r2SCAN+rVV10 gives Sb-doped anatase TiO$_2$ (4 Sb on Ti sites and 1 Ti vacancy per 16 formula units) (lowest arrangement found, stress-free, space group P1) (remark: not checked against measurements) a mean bond length of Ti of 1.940 Å, a shortest bond of Ti of 1.743 Å, an effective coordination number of Ti of 5.7, a largest displacement of Ti from its ideal site of 0.22 Å, a mean bond length of Sb of 1.971 Å and a shortest bond of Sb of 1.901 Å.
HSE06 ΔSCF on r2SCAN geometries predicts that an O atom (of a hydroxyl; neighbours Ga at 1.86 Å (which has 5 O), In at 2.16 Å (5 O); H at 1.026 Å; 1.03 Å from the defect) at interstitial H (charge +1; as a hydroxyl; nearest metals In at 2.3 Å, Ga at 2.4 Å, Ga at 2.7 Å, In at 3.0 Å and In at 3.2 Å) in amorphous InGaO_x (In/Ga = 2/1) (remark: a learned potential made the glass; without the cell's charged background, about 0.2 eV higher per unit of positive charge) has a core-level O 1s binding-energy shift (relative to its element's mean in the defect-free film) of 1.21 eV.
r2SCAN on r2SCAN+rVV10 geometries gives a surface O atom (bonded to H and Si, and to Al of the adsorbate; donating an H bond to O; 1.3 Å below the adsorbate-free surface's top heavy atom) beside intact adsorbed AlMe2Cl on amorphous Si2N2O with 1.7 NH2, 3.4 OH and 3.4 NH per nm² (coverage 0.85 per nm²) (remark: one small patch, and a learned potential made the glass; the surface is metastable, as it has a lower form) a Bader charge of O (ground state) of -1.57 e and a Bader charge of O (with the core hole, counting its charge) of -0.93 e.
rev-vdW-DF2//r2SCAN+rVV10 predicts that the ligand transfer Cl* + HCOOH → HCOO* + HCl, which hands HCOO to a top Hf atom (originally bonded to 4 O and 3 Cl) on Cl-terminated ($\bar{1}$11) surface of monoclinic HfO$_2$ with 9.2 Cl atoms per nm² (1.31 nm² cell) (remark: not checked against measurements; a far lower form of the product probably exists; includes the strain of a crowded layer) has a reaction energy (from the separated reactants to the adsorbed products, before desorption) of 0.39 eV.
r2SCAN ΔSCF on HSE06 geometries predicts that an O atom (bonded to 1 H at 0.97 Å, 1 Si at 1.76 Å and 1 Hf at 2.22 Å; bonded to the added H; 0.8 Å into the amorphous HfO2 from the interface) at an O vacancy with added H (charge +3; 0.5 Å into the amorphous HfO2 from the interface) in a stack of (001)Si/HfO$_2$ structure (remark: atoms' shifts narrowly missed their lab check; one small model of the interface; includes a wider rearrangement of the stack; atoms move off their sites; the passivant doesn't stay bonded at the defect) has a core-level O 1s binding-energy shift (relative to the mean line inside the amorphous HfO2 without the defect) of 3.22 eV.
HSE06 gives the boron–carbon complex (B$_{Si}$–C$_{Si}$) in 3C-SiC (in its lowest form at each charge) (remark: not checked against measurements) a transition level above the valence band top at a hydrostatic volume change of -1.5% (+1/0) of 0.401 eV, a transition level above the valence band top at a hydrostatic volume change of +1.5% (+1/0) of 0.436 eV, a transition level above the valence band top at -2% biaxial strain in the (001) plane in the most favourable orientation (+1/0) of 0.455 eV, a transition level above the valence band top at +2% biaxial strain in the (001) plane in the most favourable orientation (+1/0) of 0.309 eV, a transition level above the valence band top at -1% strain under uniaxial stress along [110] in the most favourable orientation (+1/0) of 0.346 eV and a transition level above the valence band top at +1% strain under uniaxial stress along [110] in the most favourable orientation (+1/0) of 0.402 eV.
HSE06 ΔSCF on r2SCAN geometries gives an O atom (of a hydroxyl; neighbours In at 2.19 Å (which has 6 O), In at 2.23 Å (5 O), In at 2.23 Å (5 O); H at 0.986 Å; 0.99 Å from the defect) at interstitial H (charge +1; as a hydroxyl; nearest metals Zn at 2.3 Å, In at 2.6 Å, In at 2.7 Å, In at 2.7 Å and In at 2.8 Å) in amorphous InZnO_x (In/Zn = 2/1) (remark: a learned potential made the glass; the structure isn't a minimum in HSE06; without the cell's charged background, about 0.2 eV higher per unit of positive charge) a core-level O 1s binding-energy shift (relative to its element's mean in the defect-free film) of 1.43 eV.
a collision-limit estimate on CCSD(T)//PBE0-D3(BJ) predicts that the gas-phase reaction Cd(NEtMe)2 → Cd(NEtMe) + NEtMe (remark: not checked against measurements; the program warned about an electronic state) has a log10 of an upper bound on the high-pressure rate constant in s⁻¹ (200 °C) of -4.7, a log10 of an upper bound on the high-pressure rate constant in s⁻¹ (300 °C) of -0.3 and a log10 of an upper bound on the high-pressure rate constant in s⁻¹ (400 °C) of 2.8.
r2SCAN gives oxygen in an interstitial position (O$_{i}$) in N6 Ta5 in P6$_3$/mcm, #193 (most stable site, O next to 3 Ta and 4 N) (remark: the real crystal is probably full of vacancies, unlike this ideal one) a Bader charge of O of -1.06 e and a Bader volume of O of 9.1 Å³.
detailed balance with unit sticking on RPBE//rev-vdW-DF2 gives MoOBr adsorbed on Si-terminated Mo5Si3(110) (remark: the same calculation in rev-vdW-DF2 missed its lab check on binding energies) a log10 of the desorption rate constant in s⁻¹ (200 °C) of -18.9, a log10 of the desorption rate constant in s⁻¹ (300 °C) of -12.3 and a log10 of the desorption rate constant in s⁻¹ (400 °C) of -7.7.
rev-vdW-DF2 predicts that TaI on Al-terminated Al$_3$Ta(110) with 9.3 C atoms per nm² preadsorbed (1.4 nm² cell) (remark: the surface itself rearranges; the layer rearranges into a lower form than its reference; the layer has a lower arrangement that the search missed; the search may have missed a lower arrangement of the layer; may include a further rebuilding of the surface) has a shortest bond from adsorbate Ta to surface Al of 2.69 Å, a shortest bond from adsorbate Ta to surface Ta of 3.01 Å, a shortest bond from adsorbate I to surface Al of 2.97 Å and a Ta-I bond length within the adsorbate of 2.79 Å.
harmonic transition-state theory on rev-vdW-DF2 gives CH$_3$CH$_2$I* → CH$_3$CHI* + H* on Rh(111) precovered with 6.0 Cl/nm² (1.01 nm² cell) (remark: this method missed its lab check on clean surfaces' barriers; any barrier to entering the layer is left out) a log10 of the reaction probability per collision from the gas (300 °C, if the layer doesn't block it) of -3.2.
LAK on r2SCAN geometries predicts that an O atom (bonded to 2 In and 1 Ga; 3.24 Å from the defect) at an O vacancy holding one H (charge -1; as H on metal; the missing O was bonded to 2 In and 2 Ga; nearest metals In at 1.6 Å, In at 2.1 Å, Ga at 2.2 Å, Ga at 2.3 Å and Zn at 3.4 Å) in amorphous In-Ga-Zn-O (In:Ga:Zn = 2:3:1) (remark: such values missed their lab check; a learned potential made the glass; metals trap two of the electrons, and in HSE06 such forms are almost never as stable as charge +1) has a quadrupole coupling C_Q of ¹⁷O of 6.32 MHz.
PBEsol on r2SCAN geometries gives O substituting for Si at the (111) coherent twin boundary in Si in Fd$\bar{3}$m, #227 (charge 0) (remark: not checked against measurements) a segregation energy (on the site nearest the fault plane, negative if bound) of 0.001 eV and a segregation energy (on the lowest site near the fault, negative if bound) of -0.034 eV.
r2SCAN gives an O atom (bonded to 1 In and 3 Ga; to 1 In and 2 Ga without the defect; 2.28 Å from the defect) at an O vacancy (charge 0; the missing O was bonded to 3 Ga; nearest metals Ga at 1.4 Å, Ga at 1.8 Å, Ga at 2.2 Å, Ga at 3.4 Å and Ga at 3.4 Å) in amorphous InGaO_x (In/Ga = 1/5) (remark: not checked against measurements; a learned potential made the glass; with the core hole its sign may differ) an initial-state O 1s binding-energy shift (relative to its element's mean in the defect-free film) of 0.20 eV and an initial-state O 1s binding-energy shift (relative to the same atom without the defect) of 0.32 eV.
rev-vdW-DF2//r2SCAN+rVV10 gives the ligand transfer F* + SnCl4 → Cl* + SnFCl3, which hands Cl to a top Al atom (originally bonded to 3 O and 3 F) on fluorine-passivated α-Al$_2$O$_3$(0001) with 15.3 fluorine atoms per nm² (1.37 nm² cell) (remark: r2SCAN+rVV10 missed its lab check on barriers; a lower path may exist; a surface atom is also pulled from its site; the product has a lower form) an overall barrier (largest rise from any state to a later one, desorption included) of 3.14 eV.
r2SCAN gives cleavage along a (100) plane decorated with C interstitials in Mo in Im$\bar{3}$m, #229 (2.52 C per nm² or 1 per 4 primitive cells of the plane, neutral cell, cut between atomic planes 1.58 Å apart) (remark: r2SCAN probably overstates the clean faces' magnetism) a rigid separation energy (at a rigid opening of 0.25 Å) of 0.448 J/m², a rigid separation energy (at a rigid opening of 0.45 Å) of 1.166 J/m², a rigid separation energy (at a rigid opening of 0.58 Å) of 1.684 J/m², a rigid separation energy (at a rigid opening of 0.65 Å) of 1.964 J/m², a rigid separation energy (at a rigid opening of 0.9 Å) of 2.918 J/m² and a rigid separation energy (at a rigid opening of 1.4 Å) of 4.458 J/m².
r2SCAN+rVV10//rev-vdW-DF2 gives the reaction Ti(N(CH3)2)4* → Ti(CH3NCH2)(N(CH3)2)3* + H* on Si-terminated C54-TiSi2(111) precovered with 5.5 I per nm² (1.82 nm² cell) (remark: the same calculation in rev-vdW-DF2 missed its lab check on clean surfaces' barriers; the barrier may be too high, as the path starts above the reactants' lowest state; it binds differently on the clean surface) an energy of the transition state less that on the clean surface, both relative to the gas of 0.58 eV.
r2SCAN with semicore states predicts that a Zn atom (bonded to 4 O at 1.88 to 2.08 Å) in amorphous InZnO_x (In/Zn = 1/5) (defect-free, quenched sample 3) (remark: such values missed their lab check; a learned potential made the glass) has a quadrupole coupling C_Q of ⁶⁷Zn of 50.6 MHz.
HSE06 gives P on Ge's site next to a vacancy of Ge in diamond-cubic Ge in Fd-3m (at the measured lattice, charge 0, spin 1/2, about Cs symmetry, nucleus: Ge with 4 Ge at 2.44 to 2.48 Å, 2.48 Å from the atom with the most spin, mean of 2 alike) (remark: probably depends on the cell's size; sensitive to the k-mesh) a net spin on the atom (in its Voronoi cell) of 0.046 electrons, a net s spin on the atom (in its PAW sphere) of 0.002 electrons, a net p spin on the atom (in its PAW sphere) of 0.019 electrons and a net d spin on the atom (in its PAW sphere) of 0.003 electrons.
r2SCAN gives the aluminum–vacancy complex (Al$_{Zn}$–V$_{Zn}$) in O1 Zn1 (charge -1, C1 symmetry, local vibrational mode: the 3rd highest of 7 found about its light atoms) (remark: its lab check passed, but had no case like this; the defect has a further local mode, which wasn't calculated) a harmonic wavenumber of 672 cm-1.
LAK on r2SCAN geometries predicts that a Ga atom (bonded to 4 O at 1.79 to 1.88 Å) in a-Ga$_2$O$_3$ (defect-free, quenched sample 5) (remark: such values missed their lab check; a learned potential made the glass; the sign means little, as η is near 1) has a quadrupole coupling C_Q of ⁷¹Ga of -21.1 MHz.
PBEsol ΔSCF on r2SCAN+rVV10 geometries gives an N atom (in C6H18N3Ti; bonded to 2 C and Ti) of the adsorbed product of the step Ti(NMe2)4 → Ti(NMe2)3* + NMe2* on bare Ta(110) (coverage 0.81 per nm²) (remark: its lab check passed, but had no case like this; the product may have lower forms) a core-level N 1s binding energy (from the Fermi level, calibrated to one measured line) of 398.17 eV.
rev-vdW-DF2 predicts that the reaction Co(acac)2(g) + Si2H6(g) → CoSi2(s) + 2 CH3CCH(g) + 2 HCHO(g) + 2 CO(g) + 4 H2(g) (acac: acetylacetonate) (remark: this method missed its lab check, putting depositions too far uphill) has an electronic reaction energy of 6.56 eV, a reaction free energy with each gas at 1 bar (200 °C) of 0.24 eV, a reaction free energy with each gas at 1 bar (300 °C) of -0.90 eV and a reaction free energy with each gas at 1 bar (400 °C) of -2.04 eV.
rev-vdW-DF2 gives the reaction AlH(MeCp)* → Al(MeCp)* + H* on Al-terminated D023-ZrAl3(110) (remark: this method missed its lab check) an activation barrier from the adsorbed reactant of 0.21 eV.
PBEsol ΔSCF on r2SCAN+rVV10 geometries gives a Cl atom (in ClH2Si; bonded to Si, and to Cu of the surface) of reacted SiH2Cl2 (split into ClH2Si (on Cu) and Cl (on Cu)) on clean Cu(100) surface (coverage 0.99 per nm²) (remark: its lab check passed, but had no case like this; other products may be lower) a core-level Cl 2p3/2 binding energy (from the Fermi level, calibrated to one measured line) of 199.20 eV.
r2SCAN gives Cl at the Σ9 (221)[1-10] symmetric tilt grain boundary in bcc W (1.11 solute atoms per nm²) (remark: this method missed its lab check) a segregation energy from its most stable site in bulk W (negative if bound) (most stable site) of -3.49 eV.
a mean-field microkinetic model on r2SCAN+rVV10//rev-vdW-DF2 (worse than guessing on published processes) predicts that the RuCp(CO)2Et/purge/O$_2$/purge/H$_2$/purge sequence for thermal ALD of Ru on Ru(10$\bar{1}$1) (doses: 10 Pa for 2 s then 100 Pa for 10 s then 100 Pa for 10 s, with 5 s purges) (remark: this model missed its lab check; the model has no sink for the precursor's carbon, so any that stays limits growth; saturation is unsure, as dense layers rebuild the surface; no growth of Ru, with solid C favoured; that may be false, as this functional puts deposition too far uphill; not yet steady) has a net Ru growth per cycle (100 °C) of 0.00 atoms/nm².
r2SCAN gives an O atom (bonded to 1 In and 3 Zn; 3.42 Å from the defect) at an O vacancy holding one H (charge +1; as H on metal; the missing O was bonded to 2 In and 2 Zn; nearest metals Zn at 1.9 Å, In at 2.3 Å, Zn at 2.6 Å, In at 2.7 Å and Zn at 3.1 Å) in amorphous In-Zn oxide (In:Zn = 1:2) (remark: not checked against measurements; a learned potential made the glass; without the cell's charged background, about 0.2 eV higher per unit of positive charge; with the core hole its sign may differ) an initial-state O 1s binding-energy shift (relative to its element's mean in the defect-free film) of 0.29 eV and an initial-state O 1s binding-energy shift (relative to the same atom without the defect) of 0.04 eV.
LAK on r2SCAN geometries gives an O atom (bonded to 1 In and 2 Ga; 2.69 Å from the defect) at an O vacancy with one H 3.2 Å away (charge -1; as H on metal; the missing O was bonded to 3 In and 1 Ga; the metals nearest to the vacant site are Ga at 1.7 Å, In at 1.8 Å, In at 2.5 Å, Ga at 3.6 Å and Ga at 3.7 Å) in amorphous In-Ga oxide (In:Ga = 1:1) (remark: such values missed their lab check; a learned potential made the glass; metals trap two of the electrons, and in HSE06 such forms are almost never as stable as charge +1) a quadrupole coupling C_Q of ¹⁷O of 3.85 MHz.
ωB97M-V/SMD//B3LYP-D4 with no outer waters gives the aqueous conversion of [Ta(C6H12NO3)(OH)2] (distorted octahedral, singlet, ligand bound by 3 alcohol O and 1 amine N) to [Ta(C6H13NO3)(OH)3] (pentagonal bipyramidal, singlet, ligand bound by 2 alcohol O, 1 alcohol OH and 1 amine N, protonated at coordinated alcohol O) (balanced by liquid water; ligand, in any protonation state: triethanolamine) (remark: not checked against measurements) a standard Gibbs energy change at 25 °C of 25.8 kJ/mol.
DD-PBE0 on HSE06 geometries predicts that the aluminum–nitrogen complex (Al$_{Y}$–N$_{O}$) in cubic Y$_2$O$_3$ (charge 0, spin 1/2, on the Y site with 6 O at a mean 2.28 Å, about C1 symmetry, nucleus: O with 4 Y at 2.22 to 2.31 Å, 4.69 Å from the atom with the most spin) has an isotropic ¹⁷O hyperfine coupling a of -3.73 MHz, an axial ¹⁷O hyperfine coupling b (A∥ = a + 2b) of -1.25 MHz and a net spin on the atom (in its Voronoi cell) of 0.006 electrons.